[HSE06 on r2SCAN geometries] melt-quenched amorphous InGaZnO4 (quench rate 270 K/ps), O atom (bonded to 1 In, 2 Ga and 1 Zn; 2.85 Å from the defect) at interstitial H (charge -1; as a hydroxyl; nearest metals Ga at 2.5 Å, Zn at 2.6 Å, Ga at 2.6 Å, In at 2.8 Å and Ga at 3.0 Å) (remark: such values missed their lab check; a learned potential made the glass; metals trap two of the electrons, and in HSE06 such forms are almost never as stable as charge +1; includes a lasting rearrangement of the glass): ¹⁷O QCC (C_Q) = 3.40 MHz
[r2SCAN with semicore states] amorphous Ga-Zn oxide (Ga:Zn = 2:1), O atom (bonded to 3 Ga at 1.83 to 1.90 Å), defect-free, quenched sample 1 (remark: such values missed their lab check; a learned potential made the glass): ¹⁷O QCC (C_Q) = 6.13 MHz